First-principles data

Task: estimate the r2SCAN result for Cr₂NiAg (P4/mmm).
Answer: density of electronic states g(E) within roughly 0.4 eV on either side of the Fermi level 1.097 states/eV per atom, Voigt–Reuss–Hill shear modulus 53.61 GPa, Young's modulus E in the Hill approximation 138.3 GPa, Γ-point frequency of the computational cell's topmost phonon branch 237.7 1/cm, maximum local spin moment 3.453 μ_B and M_orb for the most magnetic atomic species -0.005 μ_B

Task: estimate the LDA result for Au₈In₂SnPbSb₄ (Cmmm).
Answer: density of electronic states g(E) within roughly 0.4 eV on either side of the Fermi level 0.420 states/eV per atom